Simulation summary

[HISS] O interstitial in amorphous In-Zn-O (In:Zn = 1:2), at a site where it rests at charge 0 as a peroxide ion, with O bonded to Zn at 1.95 Å, Zn at 2.30 Å, In at 2.31 Å, and O bonded to Zn at 1.93 Å, Zn at 2.11 Å, Zn at 2.41 Å (remark: a learned potential made the glass; not checked against measurements, and a related check on crystals missed; a single hole may be bound too weakly; one site in one model): transition level below conduction band (0/-1) = 0.64 eV, transition level below conduction band (-1/-2) = 1.35 eV, transition level above valence band (0/-1) = 2.29 eV, transition level above valence band (-1/-2) = 1.58 eV